Fm-3m ZrO2(111) on P-1 In4Sn3O12(01-1) by r2SCAN+rVV10 -> ideal work of separation 2.32 J m⁻², shortest interfacial contact distance 2.05 Å, potential step due to the interface dipole 0.02 eV
Al(110) (Fm3̄m)/SrAl₄O₇(001) (C2/c) by r2SCAN+rVV10 (remark: this method failed a lab check: work of separation) -> ideal work of separation 1.12 J m⁻²
P6/mmm TiB2(10-11) on P-4m2 InGaAs2(100) [zincblende (110)] by r2SCAN+rVV10 (remark: this method failed a lab check: work of separation) -> ideal work of separation 1.71 J m⁻²
KPrS₂(101̄4) (R3̄m)/InGaAs₂(100) (P4̄m2) [zincblende (110)] by r2SCAN+rVV10 -> ideal work of separation 0.57 J m⁻², shortest interfacial contact distance 2.65 Å, potential step due to the interface dipole -1.21 eV
a-SiO₂/largely crystalline HfO₂ with a layer of (Mg,La)Ox, Mg:La = 75:25 by r2SCAN with HSE06's opening (remark: a learned potential made the glass) -> calculated slab band gap 4.878 eV
Ir(111)/TaC(001) (rock salt structure) interface by r2SCAN+rVV10 -> interfacial distance 2.17 Å
La₃Fe in contact with a-ZrO₂ by r2SCAN with HSE06 band edges (remark: a learned potential made the glass; doubtful) -> p-type Schottky barrier 4.343 eV
largely disordered Sr in contact with a-ZrO₂, with 7 O/nm² at the interface by r2SCAN (remark: a learned potential made the glass) -> work function of the separated electrode 2.919 eV
silicon replacing gallium or indium at the interface of TiN(001) on In₀.₅Ga₀.₅As(001), impurity sheet density 1.44×10¹⁴ cm⁻² by HSE06 (remark: a nearly equal site gives another shift; an idealized interface; the same calculation in r2SCAN failed its lab check on Si and Ge) -> ΔE (substituting for In in bulk In₀.₅Ga₀.₅As, relative to the main interface site) 0.47 eV, energy of the In-site substitutional defect in the fourth atomic layer on the In₀.₅Ga₀.₅As side, relative to the primary interface site 0.03 eV, site energy when replacing gallium in the second atomic layer of In₀.₅Ga₀.₅As, with the main interface site taken as zero 0.00 eV
monolayer WS2 on Mg(10-10) by r2SCAN+rVV10 with HSE06 band edges (remark: this method failed a lab check: a barrier's change between two contacts, against spectra) -> n-type Schottky barrier 0.394 eV, p-type Schottky barrier 1.672 eV
CoRh in contact with a-HfO₂ by r2SCAN with HSE06 band edges (remark: a learned potential made the glass; doubtful) -> p-type Schottky barrier 3.252 eV
film of SiC₂N₄(111) (Pn3̄m) on GaPO₄(0001) (P3₁21) by r2SCAN+rVV10 with HSE06 band edges -> hole barrier from SiC₂N₄ into GaPO₄ 1.88 eV, electron barrier from GaPO₄ into SiC₂N₄ 0.73 eV
La(0001) (P6₃/mmc)/FeP₂(001) (Pnnm) by r2SCAN+rVV10 (remark: this method failed a lab check: work of separation) -> ideal work of separation 3.49 J m⁻²
monolayer PtTe₂ stacked on monolayer W₀.₂₅Mo₀.₇₅S₂ by r2SCAN+rVV10 with HSE06 band edges -> electron barrier from W0.25Mo0.75S2 into PtTe2 0.084 eV
Ca₃Ni in contact with a-ZrO₂ by r2SCAN (remark: a learned potential made the glass; this method failed a lab check: effective work function on HfO₂) -> effective work function 3.526 eV
K₂O(110) (Fm3̄m)/MgPSe₃(0001) (R3̄) by r2SCAN+rVV10 -> ideal work of separation 0.69 J m⁻², shortest interfacial contact distance 1.53 Å, potential step due to the interface dipole -2.21 eV
Pt(001)/TiO2-terminated BaTiO₃(001) (cubic perovskite structure) interface by r2SCAN+rVV10 with HSE06 band edges -> n-type Schottky barrier 0.41 eV
chlorine interstitial at the NiSi(100)/Si(111) interface, impurity sheet density 1.3×10¹⁴ cm⁻² by r2SCAN (remark: another sort of site lies lower; a lone dopant may differ; an idealized interface; this method failed its lab check) -> electron Schottky barrier height 0.43 eV, ΦBp 0.34 eV
CrB on ZnSe(001) by r2SCAN -> interfacial energy σ 2.39 J m⁻²
a-Zr₀.₈Al₀.₂O₁.₉ on 4H-SiC by r2SCAN with hybrid band edges (remark: a learned potential made the glass; this method failed a lab check: barrier for electrons) -> electron barrier from 4H-SiC into Zr₀.₈Al₀.₂O₁.₉ 0.534 eV
crystalline IrRh in contact with a-ZrO₂, with 4.5 O/nm² at the interface by r2SCAN (remark: a learned potential made the glass; this method failed its lab check) -> effective work function 5.516 eV
Pnma CuSbS2(001) on Fm-3m PbS(111) by r2SCAN+rVV10 with HSE06 band edges -> hole barrier from CuSbS₂ into PbS -0.97 eV
film of Sr₂Si(001) (Pnma) on InGaP₂(001) (P4̄m2) [zincblende (100)] by r2SCAN+rVV10 with HSE06 band edges -> hole barrier from Sr₂Si into InGaP₂ 0.37 eV, electron barrier from InGaP₂ into Sr₂Si -0.62 eV
Ag(111)/1L h-BN contact by r2SCAN+rVV10 with HSE06 band edges -> n-type Schottky barrier 2.672 eV, p-type Schottky barrier 2.949 eV
Au(111)/Si-terminated La₂SiO₅(010) (X1 oxyorthosilicate structure) interface by r2SCAN+rVV10 with HSE06 band edges -> n-type Schottky barrier 3.24 eV
P-421c Pd4Se(100) on P41212 MgAs4(101) by r2SCAN+rVV10 -> shortest interfacial contact distance 2.37 Å, potential step due to the interface dipole 0.70 eV
Ag(100)/1L Bi₂Se₃ contact by r2SCAN+rVV10 -> unrelaxed work of adhesion 0.822 J m⁻², interlayer distance 2.456 Å, contact work function 4.331 eV, ΔE_vac on adding the sheet 0.225 eV
As in place of Si at the interface of HfSi2(010) on Si(001), 1.69×10¹⁴ per cm² by r2SCAN (remark: an idealized interface; this method failed its lab check) -> electron Schottky barrier height 0.10 eV, ΦBp 0.68 eV
film of AlP(110) (F4̄3m) on AgAlS₂(110) (I4̄2d), coincidence cell 2 by r2SCAN+rVV10 with HSE06 band edges (remark: this method missed its lab check) -> hole barrier from AlP into AgAlS₂ 0.28 eV, electron barrier from AgAlS₂ into AlP -0.65 eV
P4/mbm YB4(100) on F-43m CuBr(111)A by r2SCAN+rVV10 (remark: this method failed a lab check: work of separation) -> ideal work of separation 2.35 J m⁻²
film of Al₂O₃(100) (C2/m) on Ga₂O₃(100) (C2/m) by r2SCAN+rVV10 with HSE06 band edges -> hole barrier from Al₂O₃ into Ga₂O₃ 0.48 eV, electron barrier from Ga₂O₃ into Al₂O₃ 2.95 eV [lab value: the interface of Ga2O3 with Al2O3 (γ): valence band offset = 0.5 eV (Ga2O3's edge is the higher, film, Al2O3 by pulsed laser deposition), conduction band offset = 1.9 eV (Al2O3's edge is the higher, film, Al2O3 by pulsed laser deposition)]
ZnSe(110) covered by Sc₅Si₃ by r2SCAN -> interfacial energy σ -1.12 J m⁻²